Calculated properties

At the HSE06 ΔSCF level, a Hf atom (bonded to 6 O at 1.97 to 2.19 Å; 2.4 Å from the defect's centre; 1.2 Å into the monoclinic HfO2 from the interface) at an O vacancy (charge +2; 0.8 Å into the monoclinic HfO2 from the interface) in a stack of monoclinic HfO2(001)/amorphous SiO2 stack (remark: atoms' shifts narrowly missed their lab check; one small model of the interface; the frozen core made Hf's shifts 21% too large in test molecules) shows a Hf 4f core-level shift (CLS) referenced to the mean binding energy within the m-HfO2 in the absence of the defect of 0.81 eV. At the HSE06 ΔSCF on r2SCAN geometries level, a pair made of an Y-for-Hf substitution and a vacant O site in baddeleyite-type HfO2 (charge -1, on the O site with 3 Hf at 2.04 to 2.14 Å, atom: Hf with 6 O at 2.05 to 2.36 Å, 2.0 Å from the defect) (remark: such values missed their lab check, which had only other elements; the frozen core may make Hf's shifts 10 to 20% too large) shows a Hf 4f BE shift vs. pristine crystal of -0.81 eV. According to PBEsol ΔSCF on HSE06 geometries, a Hf atom (bonded to 6 O at 1.95 to 2.32 Å; 2.7 Å from the defect's centre; 1.3 Å into the orthorhombic Hf0.5Zr0.5O2 from the interface) at an O vacancy (charge +2; 3.0 Å into the orthorhombic Hf0.5Zr0.5O2 from the interface) in a stack of o-Hf0.5Zr0.5O2(100)/a-SiO2 heterostructure (remark: atoms' shifts narrowly missed their lab check; one small model of the interface; the alloy is an ordered stand-in; the frozen core made Hf's shifts 21% too large in test molecules) has a Hf 4f binding energy shift with respect to the same atom without the defect of 0.24 eV, an initial-state component of the Hf 4f CLS vs. the same atom in the defect-free cell of 0.24 eV and a final-state (screening) contribution to the Hf 4f binding energy shift relative to the same atom in the defect-free structure of 0.00 eV.